Simulation summary

Sc2AlInN4 in P2/m was studied in DFT-PBEsol, where its calculated max. energy gap near E_F equals 1.351 eV and its calculated electronic gap between occupied and empty levels equals 1.351 eV. Sb_Mg in magnesium telluride (MgTe) in I4/mmm, no. 139 (3.7% Sb doping, +1.5% biaxial strain in the (001) plane) was studied in DFT-r2SCAN, where its calculated max. energy gap near E_F equals 1.232 eV and its calculated electronic gap between occupied and empty levels equals 0.000 eV. In the lab, undoped MgTe (phase not stated) shows a band gap of 3.49 eV. Within TPSS, SnSi3C4 in P-43m is found to have a calculated max. energy gap near E_F of 1.714 eV and a calculated electronic gap between occupied and empty levels of 1.714 eV. TiGeN2O in Cm was studied in HSEsol, where its calculated max. energy gap near E_F equals 3.457 eV and its calculated electronic gap between occupied and empty levels equals 3.457 eV.